Simulation summary

## monoclinic (P21/c) HfO2 with Nd on 12.5% of the cation sites and compensating vacancies on 3.12% of the O sites, stress-free, one quasi-random Hf28Nd4O62 cell
r2SCAN+rVV10 results
average Bader charge of Nd: 2.20 e
average Bader charge of Hf: 2.71 e
average Bader charge of O: -1.37 e

## Pca2₁ Hf0.5Zr0.5O2 with 12.5% Nd on cation sites, compensated by vacancies on 3.12% of O sites, stress-free, one quasi-random Hf14Zr14Nd4O62 cell
r2SCAN+rVV10 results
average Bader charge of Nd: 2.21 e
average Bader charge of Hf: 2.72 e
average Bader charge of Zr: 2.68 e
average Bader charge of O: -1.36 e

## neodymium-doped tetragonal ZrO2 (space group P42/nmc) with Nd on 18.8% of its cation sites and compensating vacancies on 4.69% of its O sites, stress-free, one quasi-random Zr26Nd6O61 cell
r2SCAN+rVV10 results
remark: the tetragonal cell is distorted, and is tetragonal only on average; nearer to cubic than to tetragonal
average Bader charge of Nd: 2.22 e
average Bader charge of Zr: 2.68 e
average Bader charge of O: -1.36 e

## Nd-doped monoclinic HfO2 (P21/c) with Nd on 6.25% of cation sites and charge-compensating vacancies on 1.56% of O sites, clamped to the polar phase's (111) plane at +2% biaxial strain, in its own lowest orientation, one quasi-random Hf30Nd2O63 cell
r2SCAN+rVV10 results
average Bader charge of Nd: 2.19 e
average Bader charge of Hf: 2.71 e
average Bader charge of O: -1.36 e